First-principles data

| Compound | Space group | Case | Functional | Mean atomic volume [Å³/atom] |
|---|---|---|---|---|
| Co3 Hg1 Zn2 Zr3 | Ama2 | Pm order with 67% unlike pairs | r2SCAN | 16.2 |
| B1 Ga4 P5 | R3m | - | r2SCAN+SOC | 18.5 |
| Nb2 Ni1 | P4/nmm | - | PBEsol | 15.2 |
| C3 Ta2 Zr2 | C2/m | at 1.5 GPa | r2SCAN | 13.6 |